First-principles data

CuC2NH2Br [P-1], sheet, 1 layer
functional: revTPSS
electron affinity: 3.49 eV

Ta4BP [I422, #97]
functional: PET-MAD-S 1.6 (machine-learned potential)
volume: 14.4 Å³ per atom

V2MoMn [F-43m], (110) surface, 6.2 Å film
functional: N12
work function: 4.40 eV

lithium silver molybdenum oxide (LiAgMoO4) [I-4, #82], (1 0 0)-oriented surface, t_film = 7.6 Å
functional: HSE06
calculated smallest direct gap: 4.520 eV

Hf3Ti2NbCoSb2 [Amm2, #38]
functional: HSE06
volume: 18.9 Å³ per atom

Cs3PtH5 [P4/mbm], Au substituting for Pt, 1 in 4
functional: HSE06
remark: doubtful: it includes the strain energy of another functional's geometry
substitution energy: 2.56 eV

platinum nickel phosphide (Pt6Ni5P) [Immm, #71], (0 0 1)-oriented surface, t_film = 5.7 Å
functional: r2SCAN
net magnetic moment: 0.49 μB per atom

Ag2SnS2Se [Cmc2_1, #36]
functional: HSE06
calculated band gap: 1.14 eV

Sr2SeBr2 [R-3m, #166], 2D form, 3 monolayers
functional: r2SCAN+D3(BJ)
ionization potential: 7.02 eV

silver manganese selenide (AgMnSe2) [R3m, #160], (11-20)-oriented surface, t_film = 3.7 Å
functional: LDA
remark: not the ground state
density of states within about 0.2 eV of the Fermi level: 0.498 states/eV per atom
spin polarisation near the Fermi level: -35.40 %
largest spin moment on one atom: 3.359 μB

uranium thallium selenide (U2TlSe6) [Immm, #71], (1 0 0)-oriented surface, t_film = 3.9 Å
functional: r2SCAN
work function: 4.58 eV

Cd2Zn3S2Se3 [Imm2], (100) surface, 8.0 Å film
functional: HISS
calculated band gap: 2.98 eV